silanol-terminated alpha-cristobalite SiO2 (101) surface, 4.9 OH nm⁻², all single silanols, etch step (*O)3Si(OH) + HF(g) + NH3(g) → (*O)3SiF + H2O(g) + NH3(g) (HF replacing OH, with NH3 as the proton's relay), 1.63 nm² slab cell / ωB97M-V//r²SCAN+rVV10 with a CCSD(T) cluster correction (remark: r2SCAN+rVV10 missed its lab check on barriers; a higher saddle may lie on the way; the saddle covers only a later part of the step) / ΔETS (relative to the separated reactants) -0.46 eV
amorphous phase of HfSiO4, reaction Si-O + NH3 → Si-NH2 + H-O of one molecule with one Si-O bond, at one 1.59 Å bond selected for low product energy, attacked Si coordinated by 4 O, leaving O by 1 Si and 1 Hf, Si–O–Hf angle 103° / r²SCAN on r²SCAN+rVV10 geometries (remark: barely checked against measurements; a learned potential made the glass; probably about 0.2 eV too low, to judge by coupled cluster on molecules; the search is unsure in glasses with a metal; the highest of 2 saddles) / E(TS) − E(free molecule) − E(empty glass) 0.96 eV / activation energy Ea from the lowest-energy pre-reaction state at the bond 1.08 eV